Calculated properties

SrWF5 (C2/c); r2SCAN+U; electron effective mass along [001]: 0.50 mₑ; electron effective mass along the b axis: 0.64 mₑ; m_e* (⊥ bc): 0.79 mₑ
Fe4Ti2O9 (P-1); r2SCAN+U; effective electron mass along a direction 27° from [010]: 26 mₑ; electron m* at 12° relative to [011]: 40 mₑ; electron mass in a direction 11° away from the perpendicular to the b–c plane: 45 mₑ
Rb3YNp2Se6 (C2/m); r2SCAN+rVV10; electron effective mass along the b axis: 0.36 mₑ; electron mass in a direction 9° away from the perpendicular to the b–c plane: 0.53 mₑ; m_e* at 9° from c: 0.74 mₑ
Pb3Bi2Se6 (R-3m); r2SCAN+rVV10; in-plane (ab) electron effective mass: 0.17 mₑ; electron effective mass along [001]: 0.98 mₑ
NaYIn2Br6 (R3); r2SCAN+rVV10; in-plane (ab) electron effective mass: 1.6 mₑ; electron effective mass along [001]: 0.66 mₑ
MnSb2H4F16 (P-1); r2SCAN+U+rVV10; effective electron mass at 18° to the ab-plane normal: 0.81 mₑ; electron m* at 15° relative to [1−10]: 0.88 mₑ; electron m* at 29° relative to [110]: 0.91 mₑ
C9H13N5O6 (P-1); r2SCAN+rVV10; electron effective mass m_e* at 6° from a: 2.5 mₑ; effective electron mass at 12° to the ab-plane normal: 12 mₑ; conduction-band effective mass 13° off the ac-plane normal: 41 mₑ
Ba2BiSbS5 (Cmc2_1); r2SCAN+rVV10; electron effective mass along the b axis: 0.38 mₑ; electron effective mass along a: 0.59 mₑ; electron effective mass along [001]: 1.1 mₑ
SrFe3O(PO4)3 (P2_1/m); r2SCAN+U; electron effective mass along the b axis: 1.4 mₑ
laurionite-type barium hydroxide iodide; r2SCAN+rVV10; electron effective mass along the b axis: 0.34 mₑ; electron effective mass along [001]: 0.88 mₑ; electron effective mass along a: 1.1 mₑ
YZn3As3 (P6_3/mmc); r²SCAN; in-plane (ab) electron effective mass: 0.38 mₑ; electron effective mass along [001]: 1.7 mₑ
stannous pyrophosphate (C2/c); r2SCAN+rVV10; electron effective mass along a: 1.6 mₑ; electron effective mass along the b axis: 2.7 mₑ; effective mass of electrons along the ab-plane normal: 4.1 mₑ
C11H9CuN2O6P (P-1); r2SCAN+rVV10; electron m* at 16° relative to [111]: 47 mₑ
C7H14MnO12 (P-1); r2SCAN+U+rVV10; electron effective mass m_e* at 5° from a: 7.8 mₑ; effective electron mass at 9° to the ab-plane normal: 40 mₑ
scandium tantalate (C2/c); r²SCAN; m_e* at 11° from c: 0.92 mₑ; electron mass in a direction 11° away from the perpendicular to the b–c plane: 1.5 mₑ; electron effective mass along the b axis: 3.1 mₑ
CsKCd2Sb2 (P-3m1); r2SCAN+rVV10; in-plane (ab) electron effective mass: 0.040 mₑ; electron effective mass along [001]: 1.2 mₑ
LuAuS2 (P6_3/mmc); r2SCAN+rVV10; in-plane (ab) electron effective mass: 0.77 mₑ; electron effective mass along [001]: 0.33 mₑ
Fe2SbBr8 (C2/m); r2SCAN+U+rVV10; electron effective mass along a: 3.8 mₑ; electron effective mass along the b axis: 4.2 mₑ; effective mass of electrons along the ab-plane normal: 28 mₑ
NaLiAg2Cl4 (Pmn2_1); r2SCAN+rVV10; electron effective mass along [001]: 0.32 mₑ; electron effective mass along the b axis: 0.32 mₑ; electron effective mass along a: 0.33 mₑ
KBrF (I4/mmm); r2SCAN+rVV10; in-plane (ab) electron effective mass: 2.6 mₑ; electron effective mass along [001]: 0.70 mₑ
Na3Sc2SbTe6 (C2/m); r2SCAN+rVV10; effective electron mass at 14° to the ab-plane normal: 1.2 mₑ; electron effective mass m_e* at 14° from a: 1.7 mₑ; electron effective mass along the b axis: 2.4 mₑ
Li4PtRuO6 (C2); r²SCAN; electron effective mass along a: 3.3 mₑ; electron effective mass along the b axis: 12 mₑ
NdHoCl3 (C2/m); r2SCAN+rVV10; electron effective mass along the b axis: 0.98 mₑ; m_e* at 4° from c: 1.6 mₑ; electron mass in a direction 4° away from the perpendicular to the b–c plane: 13 mₑ
FrK2Ag3P2 (R-3m); r2SCAN+rVV10; in-plane (ab) electron effective mass: 0.24 mₑ; electron effective mass along [001]: 0.41 mₑ
YMgB5O10 (P2_1/c); r²SCAN; electron effective mass along [001]: 1.5 mₑ; electron effective mass along the b axis: 1.6 mₑ; m_e* (⊥ bc): 3.0 mₑ
NaUVO6 (P2_1/c); r²SCAN; electron effective mass along the b axis: 3.5 mₑ; electron effective mass along [001]: 7.0 mₑ
LaAgTe2 (P2_1/c); r2SCAN+rVV10; electron m* at 11° relative to [101]: 0.23 mₑ; electron effective mass along the b axis: 0.39 mₑ; electron m* at 16° relative to [10−1]: 1.2 mₑ
Lu3PO3 (C2/m); r²SCAN; electron effective mass along the b axis: 2.5 mₑ; effective electron mass at 10° to the ab-plane normal: 12 mₑ
BaPaZnP3 (P2_1/m); r2SCAN+rVV10; electron effective mass m_e* at 12° from a: 0.58 mₑ; electron effective mass along the b axis: 0.68 mₑ; effective electron mass at 12° to the ab-plane normal: 1.7 mₑ
Na3Li3CdCl8 (R-3m); r²SCAN; in-plane (ab) electron effective mass: 0.50 mₑ; electron effective mass along [001]: 0.59 mₑ
Ruddlesden-Popper Sr2HfO4; r²SCAN; in-plane (ab) electron effective mass: 0.36 mₑ; electron effective mass along [001]: 23 mₑ
Al2SiS (I-42d); r²SCAN; in-plane (ab) electron effective mass: 0.45 mₑ; electron effective mass along [001]: 0.34 mₑ